bcc V(100)/monoclinic Ag₂SiS₃(001); r²SCAN+rVV10; minimum distance across the interface d_min: 2.30 Å; interfacial dipole energy: -0.73 eV
orthorhombic TiGe₂(010)/orthorhombic SrCaSi(100); r²SCAN+rVV10; minimum distance across the interface d_min: 2.44 Å; interfacial dipole energy: 2.94 eV
amorphous Al₂O₃ with a crystalline Zr₃TaN₄ overlayer, with 4.5 O/nm² at the interface; r2SCAN (remark: a learned potential made the glass); work function of the separated electrode: 5.349 eV
tetragonal CuGaSe₂(110)/cubic Si(110) heterojunction; r²SCAN+rVV10 with HSE06 band edges (remark: this method missed its lab check); conduction-band offset (film minus the substrate): -0.10 eV